Calculated properties

According to HSE06, the (001) surface of MnTiF6 (space group Fm-3m) (11.9 Å film) has a total magnetic moment per atom of 0.6 μB per atom.

According to HSE06, tetragonal BaZrIr (space group P4/nmm, no. 129) (remark: doubtful: it includes the strain energy of another functional's geometry) has a formation energy per atom of -0.5 eV atom⁻¹.

According to r²SCAN, the (110) surface of Cs3H2F (space group I4/mmm) (9.2 Å film) has an electron affinity χ of 0.3 eV.

At the PBEsol level, Sc-site Ti (6-fold site) in tetragonal Sc5InAl2 (space group I4/mcm, no. 140) (1/20 substitution) shows an average DOS within approximately ±0.4 eV of the Fermi level of 1.060 states/eV per atom.

According to HSE12, the (11-20) surface of EuPdP (space group P63/mmc) (6.2 Å film) has a calculated bandgap energy of 0.0 eV.

At the PBEsol level, Sr5SnSe6 (space group C2/m) shows a K0 of 47 GPa.

At the mBEEF level, the (110) facet of tetragonal Ti4RuFe3 (space group P4/mmm, no. 123) (slab thickness = 10.4 Å) (remark: doubtful: it includes the strain energy of another functional's geometry) shows a surface formation energy of 2.8 J m-2.

At the r²SCAN level, the (101) surface of Sc3Ni2Ga (space group P4/mmm) (12.0 Å film) shows an average DOS within approximately ±0.2 eV of the Fermi level of 0.581 states/eV per atom.

According to TASK, the (010) surface of GaAl4P4As (space group Cm) (7.8 Å film) has a valence band maximum below the vacuum level of 6.0 eV.

At the r²SCAN level, Zn-site Cu (site 1 of 4) in trigonal ordered Zr0.25Ti0.75Zn2 (space group P3m1, no. 156) (1/24 substitution) shows an average DOS within approximately ±0.4 eV of the Fermi level of 0.450 states/eV per atom, a spin polarization near the Fermi level of -5.02 %, a net spin magnetization integrated over the cell of 16.63 μ_B and a largest atomic spin magnetic moment of 1.447 μ_B.

At the LDA level, a neutral vacancy on the Cu sublattice in tetragonal CuIn2 (space group I41/acd, no. 142) (supercell of 24 atoms) shows an average DOS within approximately ±0.4 eV of the Fermi level of 0.339 states/eV per atom.

According to HSE06, La2Pd5Si2 (space group P4/mmm) has an average DOS within approximately ±0.4 eV of the Fermi level of 0.369 states/eV per atom.

At the r2SCAN+rVV10 level, a neutral vacancy on the N sublattice (site 4 of 6) in trigonal Cr3HfTi2N6 (space group P3m1, no. 156) (supercell of 48 atoms) shows an average DOS within approximately ±0.4 eV of the Fermi level of 0.308 states/eV per atom, a spin polarization near the Fermi level of -3.28 %, a net spin magnetization integrated over the cell of 31.2 μ_B and a largest atomic spin magnetic moment of 2.570 μ_B.

At the r²SCAN level, the (10-10) facet of trigonal SrSiV2O8 (space group P-3, no. 147) (slab thickness = 9.2 Å) shows an electron affinity χ of 5.5 eV.

According to PBEsol, the (001) surface of Ca2Ni2Ga3 (space group C2/m) (12.3 Å film) has a surface formation energy of 1.2 J m-2.

At the rVV10 level, the neutral S self-interstitial in trigonal In8Te4Se3S (space group P3m1, no. 156) (48-atom supercell, elemental reference states) shows an energy of formation of -0.2 eV.